CH$_{2}$NCH$_{2}$ adsorbed on the Pt(111) surface
functional: rev-vdW-DF2
smallest bond length between C of the adsorbate and Pt of the surface: 2.12 Å
smallest bond length between N of the adsorbate and Pt of the surface: 2.10 Å
intramolecular C–H bond length of the adsorbed species: 1.10 Å
intramolecular C–N bond length of the adsorbed species: 1.40 Å